Computed values

When Hf replacing Ge in rutile germanium oxide (charge state 0, defect concentration 1×10²⁰ cm⁻³, orientational average) is calculated with r2SCAN + T-matrix and Boltzmann transport (remark: this method missed its lab check), the phonon thermal conductivity degradation (T = 300 K) is 30 % and the increase in thermal resistivity at room temperature is 7.9 m K/kW.
When Ta replacing B in BN (boron nitride) (F-43m) (charge q = 0, 2S = 2, n_def = 1×10²⁰ cm⁻³) is calculated with HSE06 (partly with r2SCAN force constants) + T-matrix and Boltzmann transport (remark: the same calculation in r2SCAN missed its lab check; leaves out scattering by the defect's spin or reorientation; the force constants are rough), the phonon thermal conductivity degradation (T = 300 K) is 68 % and the increase in thermal resistivity at room temperature is 2.3 m K/kW.
We ran PBEsol (partly with r2SCAN force constants) + T-matrix and Boltzmann transport on S replacing C in 4H-silicon carbide (polytype 4H, site C_h, q = +2, N_def = 1E20 cm^-3, carrier scattering excluded, direction-averaged) (remark: the same calculation in r2SCAN missed its lab check on dopants that give free carriers; the defect's scattering is probably a little low) and found that its phonon thermal conductivity degradation (T = 300 K) is 36 % and its increase in thermal resistivity at room temperature is 1.3 m K/kW.
We ran HSE06 (partly with r2SCAN force constants) + T-matrix and Boltzmann transport on a Li interstitial defect in monoclinic hafnium dioxide (P21/c) (defects of charge +1 at 1×10²⁰ cm⁻³, no scattering by free electrons or holes, mean over crystal directions) (remark: the same calculation in r2SCAN missed its lab check on dopants that give free carriers; the defect's scattering is probably a little low; the host's anharmonic force constants fit less well than usual; rough, as an atom is too loosely held to be harmonic) and found that its phonon thermal conductivity degradation (T = 300 K) is 9.4 % and its increase in thermal resistivity at room temperature is 8.0 m K/kW.